Simulation summary

r²SCAN gives Ru4Sc3Y2 (space group I4/mmm, tetragonal) a formation energy of -0.46 eV/atom.

G0W0@r2SCAN (with r2SCAN's spin-orbit coupling added) gives Pb2SiO5 (space group C2/c) a calculated least direct gap by G0W0 with spin-orbit coupling of 3.41 eV and a calculated excess of the least direct gap over the band gap by G0W0 with spin-orbit coupling of 0.02 eV.

r2SCAN+rVV10 predicts that BiRu4Zr3 (space group R-3m, rhombohedral) has a volume of 17.4 Å³/atom.

r2SCAN+rVV10 gives Y2RbTe3(10-10) (space group P63/mmc, hexagonal) a work function of 3.09 eV.

r²SCAN gives Ta2Si2C5 (space group P-3m1) a magnetic moment of 0.00 μB/atom.

r²SCAN gives Zn20Ge2Si18AsN39 (space group P1) a calculated band gap of 1.79 eV.

r²SCAN gives Cd2SnGeN4 (space group I-42m) a bulk modulus of 148 GPa.

r²SCAN predicts that tantalum oxide phosphate (space group P4/n, tetragonal) has a density of 5.85 g/cm³, an energy above competing phases of 21 meV/atom and a cohesive energy of 6.41 eV/atom.

r²SCAN gives the (010) surface of GaAl3N4 (space group Pmn21) a surface energy of 2.17 J/m2.

r2SCAN+rVV10 gives dolomite-type SrSnB2O6 a formation energy of -2.67 eV/atom.

r²SCAN predicts that Zn3Sr4Si20(110) (space group Pm-3n, cubic) has a surface energy of 1.00 J/m2.

r2SCAN+rVV10 predicts that diaspore-type gallium oxide hydroxide has a magnetic moment of 0.00 μB/atom.

r2SCAN+rVV10 gives Ga2Ba5 (space group Ibam, orthorhombic) a magnetic moment of 0.00 μB/atom.

r2SCAN+rVV10 gives Lu3RhS6 (space group Fdd2) a density of 6.21 g/cm³, an energy above competing phases of 85 meV/atom and a cohesive energy of 5.63 eV/atom.

r2SCAN+rVV10 gives LaY2O3(OH)Se (space group R-3m) a magnetic moment of 0.00 μB/atom.

r²SCAN gives ZnNi3 (space group Pm-3m, cubic) a largest atomic moment of 0.54 μB, a magnetisation of 0.39 T, a size of the spin polarisation at Fermi level of 57 % and a lead of parallel spins over the best other order of 49 meV per magnetic atom.